DFT results

* wurtzite AlN (P6_3mc), B–C complex (B_Al–C_N), charge 0, spin 1/2, about C1 symmetry, nucleus: N with 4 Al at 1.89 to 1.91 Å, 3.03 Å from the atom with the most spin: DD-PBE0 on HSE06 geometries ¹⁴N isotropic hyperfine coupling constant 6.81 MHz, axial part b of the ¹⁴N hyperfine interaction (A∥ = a_iso + 2b) 2.77 MHz, C_Q(¹⁴N) 0.36 MHz, integrated spin magnetization in the atom's Voronoi volume 0.050 electrons